Calculated properties

Calculations on a (110)-oriented surface of Ni4Si [I4/m] (film 3.8 angstroms in thickness) with HSEsol yield a computed band gap of 0.00 eV.
With r2SCAN+SOC, we obtain for MoRu2Si [P4/mmm] a computed band gap of 0.00 eV.
Calculations on the (101) surface of Y2Sb [P4/nmm] (11.7 Å film) with r2SCAN+SOC yield a computed band gap of 0.00 eV.
With LDA (VWN), we obtain for NbRu2Zn [Immm] a computed band gap of 0.00 eV.
Calculations on a thin (010)-oriented layer of AuInTe3Zr (thickness ≈ 8 Å, indices referred to the ordered cell, Ag substituted for the outermost In) with GGA-PBEsol yield a computed band gap of 0.00 eV.
With vdW-DF-cx, we obtain for a (100)-oriented surface of In3Mg2Pd2 [C2/m] (film 13.7 angstroms in thickness) a computed band gap of 0.00 eV.
With HISS, we obtain for a (101)-oriented surface of SnZr2 [I4/mcm] (film 10.9 angstroms in thickness) a computed band gap of 0.00 eV.
With HSE06 hybrid DFT, we obtain for CoIrRh2Zr4 [Pm] a computed band gap of 0.00 eV.
Calculations on V3W2Mo3 [Immm] with r2SCAN+SOC yield a computed band gap of 0.00 eV.
With HSE06 hybrid DFT, we obtain for a (001)-oriented surface of Pb2O3 (lead sesquioxide) [P2_1/c] (film 10.8 angstroms in thickness) a computed band gap of 2.13 eV.
Calculations on a (0001)-oriented surface of Co3Cr [P6_3/mmc] (film 3.9 angstroms in thickness) with r2SCAN meta-GGA (remark: doubtful) yield a computed band gap of 0.00 eV.
Calculations on AlC2Ta2Zr3 [P3m1] with HISS yield a computed band gap of 0.00 eV.
With evGW0@PBEsol, we obtain for Al7GaN4P4 [P1] a computed band gap of 1.06 eV.
With HSE06 hybrid DFT, we obtain for a (10-10)-oriented surface of Al4CoIrRh2 [R-3m] (film 3.6 angstroms in thickness) a computed band gap of 0.00 eV.
Calculations on Al3GaMg2O8 [R3m] with HSE06 hybrid DFT yield a computed band gap of 5.50 eV.
With HISS, we obtain for BGa2N2P [Imm2] a computed band gap of 2.58 eV.
Calculations on a (110)-oriented surface of AgBaS2ScSe [Cmcm] (film 3.8 angstroms in thickness) with vdW-DF-C09 yield a computed band gap of 1.06 eV.
Calculations on a (010)-oriented surface of beta-HNSr (film 5.8 angstroms in thickness) with DFT-LDA yield a computed band gap of 0.84 eV.
With r2SCAN+SOC, we obtain for a (101)-oriented surface of La3N6Ti2 [I4/mmm] (film 7.7 angstroms in thickness) a computed band gap of 0.00 eV.
Calculations on AgO8P3 [C2/m] with GGA-PBEsol yield a computed band gap of 3.01 eV.
Calculations on Ga2Pt2ScSr [P-3m1] with r2SCAN+SOC yield a computed band gap of 0.00 eV.
With HSE06 hybrid DFT, we obtain for a (100)-oriented surface of Nb6RhW [I4/mmm] (film 4.6 angstroms in thickness) a computed band gap of 0.00 eV.
Calculations on a (10-10)-oriented surface of IrRh2Zn3Zr3 [P-62m] (film 12.6 angstroms in thickness) with HSE06 hybrid DFT yield a computed band gap of 0.00 eV.
Calculations on a (001)-oriented surface of Al9NbTi2 [Immm] (film 17.2 angstroms in thickness) with HSE06 hybrid DFT yield a computed band gap of 0.00 eV.
With HSE06 hybrid DFT, we obtain for NiSn3 [P6_3/m] a computed band gap of 0.00 eV.
With GGA-PBEsol, we obtain for a (110)-oriented surface of cubic BiRb3 [Fm-3m] (film 15.8 angstroms in thickness) a computed band gap of 0.00 eV.
Calculations on PbSSeSn [Cm] with HSE06 hybrid DFT yield a computed band gap of 1.33 eV.
With GAM, we obtain for NaSmSe2 [R-3m] a computed band gap of 0.00 eV.
With r2SCAN meta-GGA, we obtain for a (010)-oriented surface of Pt2W [Immm] (film 9.9 angstroms in thickness) a computed band gap of 0.00 eV.
Calculations on a thin (100)-oriented layer of Co2SnZr2 (thickness ≈ 11 Å, indices referred to the ordered cell, Ir substituted for the outermost Co) with PBEsol+DMFT yield a computed band gap of 0.00 eV.
With HSE12s, we obtain for TiSiC2 [P-4m2] a computed band gap of 1.03 eV.
Calculations on LiPSr [Pnma] with DFT-LDA yield a computed band gap of 1.07 eV.